Formula & Symmetry & Functional & Remark & Formation energy [eV per atom] & experiment \\
\hline
Ni₂HgSn & P-6m2, No. 187 & GGA-PBEsol & - & -0.14 & - \\
NbW₂MoSe₈ & Pmm2, No. 25 & TPSS & doubtful: it includes the strain energy of another functional's geometry & -0.65 & - \\
Y₃InN₄ & R-3m, No. 166 & SCAN & doubtful: it includes the strain energy of another functional's geometry & -1.51 & - \\
Ga2NAs & R3m & GGA-PBE & - & -0.04 & - \\
ScZn₃C₂ & P6/mmm, No. 191 & PET-OMat-S (machine-learned potential) & - & 0.70 & - \\
Pb₂GeSi & C222, No. 21 & LDA & doubtful: it includes the strain energy of another functional's geometry & 0.37 & - \\
TiTa₂NbC₄ & P2/m, No. 10 & r²SCAN & - & -0.84 & - \\
Cd₂SeTe & R3m, No. 160 & GGA-PBE & - & -0.52 & - \\
Rh2O3(II)-type indium sesquioxide & - & SevenNet-0 (machine-learned potential) & - & -1.58 & In2O3 (cubic, Ia-3): formation enthalpy = -925.79 kJ/mol, or -1.919 eV/atom (298.15 K) \\
Ru₄PbSi₃ & R3, No. 146 & GGA-PBEsol & - & -0.26 & - \\
WPdGe & P4/nmm, No. 129 & GGA-PBEsol & - & -0.01 & - \\
CuPt-ordered Ga₂PAs & - & GGA-PBE & - & -0.38 & - \\